Simulation summary

TASK predicts that N3≡Ga• + SH near the polar-face Si3N4/GaN interface (0.6 Å into the GaN from its (0001) gallium-face interface with Si3N4 (interface 1)) (remark: one site in one model; a metastable level in HSE06; the glass itself may hold the carrier; a lower structure may be missing; a nearby site is lower; a lower state of another sort isn't counted; the same calculation in HSE06 missed its lab check) has a transition level above valence band of GaN (+1/0) of 0.39 eV.